Calculated properties

Calculations on S1 Se3 Ti1 W1 (P3m1) with MS2 yield a calculated band gap of 0.00 eV.
Calculations on H2CdSiO4 (Pm) with mBJ yield a calculated band gap of 4.26 eV.